{"formula": "Ga4AlAsP4", "sg": "Imm2, orthorhombic", "xc": "PET-OMat-S (machine-learned potential)", "bulk modulus [GPa]": 74}
{"formula": "ZrHfSnS6", "sg": "P3m1, trigonal", "xc": "BEEF-vdW", "bulk modulus [GPa]": 27}
{"formula": "RbLiPb2S3", "sg": "Cm, monoclinic", "xc": "PET-MAD-S 1.6 (machine-learned potential)", "remark": "doubtful: it relaxed to a cell whose proportions differ from the given one's by over 8%", "bulk modulus [GPa]": 14}
{"formula": "Y2Zr2S7", "sg": "Fd-3m, cubic", "xc": "DFT (PBEsol)", "bulk modulus [GPa]": 83}
{"formula": "Ba2PbWO6", "sg": "C2/m, monoclinic", "xc": "DFT (PBEsol)", "bulk modulus [GPa]": 110}
{"formula": "Y2TeS", "sg": "R3m, rhombohedral", "xc": "r2SCAN meta-GGA", "bulk modulus [GPa]": 79}
{"formula": "TiNbMo14", "sg": "Cmmm, orthorhombic", "xc": "PET-MAD-S 1.6 (machine-learned potential)", "bulk modulus [GPa]": 168}
{"formula": "CoPt3Ni4", "sg": "P4/mmm", "xc": "EAM (force field)", "bulk modulus [GPa]": 194}
{"formula": "C24H14N2O2Te2", "sg": "P2_1/c, monoclinic", "xc": "rVV10", "bulk modulus [GPa]": 15}
{"formula": "RbBe4P3", "sg": "R-3m, rhombohedral", "xc": "MACE-MPA-0 (machine-learned potential)", "bulk modulus [GPa]": 69}
{"formula": "CrNi3S4", "sg": "P-43m, cubic", "xc": "DFT (PBEsol)", "bulk modulus [GPa]": 64}
{"formula": "Fe2Co3PtNi2", "sg": "Pmm2, orthorhombic", "xc": "r2SCAN meta-GGA", "bulk modulus [GPa]": 210}
{"formula": "Ru7Co", "sg": "Fm-3m", "xc": "HSE03", "bulk modulus [GPa]": 341}
{"formula": "NbRu5Si4", "sg": "P4/mmm", "xc": "DFT (PBEsol)", "bulk modulus [GPa]": 271}
{"formula": "BaAuZn2Ge", "sg": "I4mm, tetragonal", "xc": "MACE-MPA-0 (machine-learned potential)", "bulk modulus [GPa]": 58}
{"formula": "Ta4Mo2C3", "sg": "P3m1, trigonal", "xc": "PET-OMat-S (machine-learned potential)", "bulk modulus [GPa]": 246}